* oxygen-vacancy–fluorine complex near the interface of m-HfO2(001) grown on a-SiO2, 0.5 Å into the monoclinic HfO2 from interface 2: TASK (remark: one site in one model; one charge is only metastable; includes a wider rearrangement of the stack; the same calculation in HSE06 missed its lab check) CTL (-2/-3) relative to the m-HfO2 VBM 5.85 eV